orthorhombic SmAgUO5 in P212121; r2SCAN; formation energy: -2.8 eV/atom
(001) monoclinic ScSbS3 surface in P21/m; r²SCAN+rVV10; surface energy: 0.1 J/m2
(101) orthorhombic ZrWN2 surface in Pnma; r2SCAN; surface energy: 2.1 J/m2
tetragonal Mn2RuP in P4/mmm; r2SCAN; formation energy: -0.3 eV/atom
ZnPtCrO3 in P1; r²SCAN+U; formation energy: -1.6 eV/atom
hexagonal Au2AgGa in P63/mmc; r2SCAN; calculated band gap: 0.0 eV
orthorhombic ordered TiGe0.5Si0.5 in Amm2; r2SCAN; net magnetic moment: 0.0 μB/atom
tetragonal BaC2 in I4/mmm; r2SCAN; calculated least direct gap: 2.62 eV
monoclinic Cu2SnO5 in C2/c; r²SCAN+rVV10; largest atomic moment: 0.91 μB; magnetisation: 0.00 T; lead of parallel spins over the best other order: -82 meV per magnetic atom
cubic Ba2AgSb in Fm-3m; r²SCAN+rVV10; shear modulus: 20 GPa; Young's modulus: 49 GPa
β-MoSi2 in P6222; AFQMC on the volume (against r²SCAN); correction by AFQMC to the volume: 1.6 %
orthorhombic BaMo2O7 in Cmc21; r2SCAN; calculated least direct gap: 3.33 eV